First-principles data

tetragonal Pt5SbSc [P4/mmm], uniaxially strained by +3.6% along [100] / PET-OMat-S (machine-learned potential) / energy relative to the unstrained structure: 9.886 meV atom⁻¹ / σ_uniaxial (tensile > 0): 5.031 GPa
cubic Ru [Fm-3m], (111) plane strained biaxially by +0.5% / EAM (force field) / energy relative to the unstrained structure: 1.730 meV atom⁻¹ / half-trace of the in-plane stress tensor (compression negative): 3.902 GPa
cooperite (PtS), biaxially strained by +1.5% in the (001) plane, cell otherwise fixed / DFT-LDA / energy relative to the unstrained structure: 7.016 meV atom⁻¹ / half-trace of the in-plane stress tensor (compression negative): 3.994 GPa
gray As, (0001) plane strained biaxially by +1.2% / DFT-LDA / energy relative to the unstrained structure: 3.071 meV atom⁻¹ / half-trace of the in-plane stress tensor (compression negative): 2.037 GPa